Simulation summary

β′-MoO3 in P2_1/c
functional: r2SCAN
remark: without LO-TO splitting
highest zone-center phonon: 1029 cm-1
experiment: MoO3 (Pnma): highest zone-centre phonon = 996 cm⁻¹ (298 K, b_u Mo-O stretch, infrared)

FeTa5 in P4/mmm
functional: HSE06
remark: without LO-TO splitting
highest zone-center phonon: 230 cm-1